{"compound": "Ta3Al2C", "space_group": "P4132", "system": "neutral C vacancy, C-rich", "method": "r2SCAN meta-GGA", "formation enthalpy [eV]": 1.8}
{"compound": "Ba6Ag3Au", "space_group": "P21/m", "system": "neutral V_Ag center, lattice site 2e, (x, y, z) = (0.81, 0.25, 0.47), at the Ag-rich chemical potential", "method": "r2SCAN meta-GGA", "formation enthalpy [eV]": 0.5}
{"compound": "Sr2Cu3O5", "space_group": "Cmmm", "system": "neutral V_O center, under O-rich conditions, 4j site with fractional coordinates 0, 0.2, 0.5", "method": "r2SCAN meta-GGA", "formation enthalpy [eV]": 2.6}
{"compound": "L21 Pd2ZrAl", "system": "neutral V_Pd center, in the palladium-rich limit", "method": "r2SCAN meta-GGA", "formation enthalpy [eV]": 1.2}
{"compound": "Gd3GaO6", "space_group": "Cmc21", "system": "neutral V_Ga center, in the gallium-rich limit", "method": "r2SCAN meta-GGA", "formation enthalpy [eV]": 8.3}
{"compound": "fluorite-type nickel disilicide", "system": "neutral V_Ni center, in the nickel-rich limit", "method": "r2SCAN meta-GGA", "formation enthalpy [eV]": 2.6}
{"compound": "Tl3USb3S8", "space_group": "R-3m", "system": "neutral Tl vacancy, Tl-rich", "method": "r2SCAN+rVV10", "remark": "Another defect let the crystal relax to a form that is 4 meV per atom lower, so the crystal is unstable at 0 K", "formation enthalpy [eV]": 0.8}
{"compound": "ordered Zr0.25Ti0.75N", "space_group": "Pm-3m", "system": "neutral V_N center, N-rich growth, Wyckoff site 1b at x = 0.5, y = 0.5, z = 0.5", "method": "r2SCAN meta-GGA", "formation enthalpy [eV]": 2.8}
{"compound": "SrGa12O19", "space_group": "P63/mmc", "system": "neutral Sr vacancy, Sr-rich", "method": "r2SCAN meta-GGA", "formation enthalpy [eV]": 10.5}
{"compound": "Ca3In2As4", "space_group": "Pnnm", "system": "neutral V_In center, in the indium-rich limit", "method": "r2SCAN+rVV10", "formation enthalpy [eV]": 2.8}
{"compound": "monoclinic strontium carbide", "system": "neutral V_Sr center, in the strontium-rich limit", "method": "r2SCAN meta-GGA", "formation enthalpy [eV]": 4.4}
{"compound": "VP2O7", "space_group": "P21", "system": "neutral Vac_V center, in the vanadium-rich limit", "method": "r2SCAN+U", "formation enthalpy [eV]": 12.8}
{"compound": "CuVO4", "space_group": "Imma", "system": "neutral Vac_O center, Wyckoff position 8i (0.24, 0.25, 0.58), O-rich limit", "method": "r2SCAN+rVV10", "formation enthalpy [eV]": 0.7}
{"compound": "Ca2SnGe2", "space_group": "P4/mbm", "system": "neutral V_Ge center, in the germanium-rich limit", "method": "r2SCAN meta-GGA", "formation enthalpy [eV]": 0.7}
{"compound": "infinite-layer SrCuO2", "system": "neutral V_Cu center, in the copper-rich limit", "method": "r2SCAN meta-GGA", "formation enthalpy [eV]": 1.6}
{"compound": "β-CrPO4", "space_group": "Cmcm", "system": "neutral P vacancy, P-rich", "method": "r2SCAN+U", "formation enthalpy [eV]": 11.0}
{"compound": "Sc3Cu2Al", "space_group": "P4/mmm", "system": "neutral V_Al center, in the aluminum-rich limit", "method": "r2SCAN meta-GGA", "formation enthalpy [eV]": 1.9}
{"compound": "Zr3GeO8", "space_group": "I-42m", "system": "neutral Zr vacancy, site 4d at 0 0.5 0.25, Zr-rich", "method": "r2SCAN meta-GGA", "formation enthalpy [eV]": 16.1}
{"compound": "AuCu3-type UGe3", "space_group": "Pm-3m", "system": "neutral V_Ge center, in the germanium-rich limit", "method": "r2SCAN meta-GGA", "formation enthalpy [eV]": 0.6}
{"compound": "ordered Mg0.5Zn0.5Se", "space_group": "Pmn21", "system": "neutral V_Mg center, in the magnesium-rich limit", "method": "r2SCAN+rVV10", "formation enthalpy [eV]": 5.4}
{"compound": "perovskite calcium iridate", "system": "neutral V_Ir center, in the iridium-rich limit", "method": "r2SCAN meta-GGA", "formation enthalpy [eV]": 1.6}
{"compound": "yavapaiite-type BaGe(PO4)2", "space_group": "C2/m", "system": "neutral V_Ge center, in the germanium-rich limit", "method": "r2SCAN meta-GGA", "formation enthalpy [eV]": 12.4}
{"compound": "Ni2SbTe2", "space_group": "P63/mmc", "system": "neutral V_Ni center, in the nickel-rich limit", "method": "r2SCAN+rVV10", "formation enthalpy [eV]": 1.2}
{"compound": "LaAgTiO4", "space_group": "P4/nmm", "system": "neutral V_O center, 2c position, (x, y, z) = (0.25, 0.25, 0.9), oxygen-rich environment", "method": "r2SCAN meta-GGA", "formation enthalpy [eV]": 2.0}
{"compound": "Cr3GaN", "space_group": "P-4m2", "system": "neutral Ga vacancy, Ga-rich", "method": "r2SCAN meta-GGA", "formation enthalpy [eV]": 1.7}
{"compound": "Ir3Si4", "space_group": "Pnma", "system": "neutral V_Ir center, 4c position, (x, y, z) = (0.18, 0.25, 0.0), iridium-rich environment", "method": "r2SCAN meta-GGA", "formation enthalpy [eV]": 3.2}
{"compound": "monoclinic Cr3Te4", "system": "neutral V_Cr center, Wyckoff position 2a at (0, 0, 0), Cr-rich limit", "method": "r2SCAN+rVV10", "formation enthalpy [eV]": 0.5}
{"compound": "BaVO3", "space_group": "P1", "system": "neutral Vac_Ba center, Wyckoff position 1a at (0.33, 0.33, 0.79), Ba-rich limit", "method": "r2SCAN+U", "formation enthalpy [eV]": 5.4}
{"compound": "Ba2CrN3", "space_group": "P-1", "system": "neutral V_N center, Wyckoff position 2i (0.4, 0.85, 0.89), N-rich limit", "method": "r2SCAN meta-GGA", "formation enthalpy [eV]": 2.9}
{"compound": "GdCuO2", "space_group": "P63/mmc", "system": "neutral Cu vacancy, Cu-rich", "method": "r2SCAN meta-GGA", "formation enthalpy [eV]": 1.7}
{"compound": "SrIn2O4", "space_group": "Pnma", "system": "neutral O vacancy, site 4c at 0.48 0.25 0.28, O-rich", "method": "r2SCAN meta-GGA", "formation enthalpy [eV]": 4.7}
{"compound": "Y3ScSb2", "space_group": "Ibam", "system": "neutral V_Sc center, in the scandium-rich limit", "method": "r2SCAN+rVV10", "formation enthalpy [eV]": 1.1}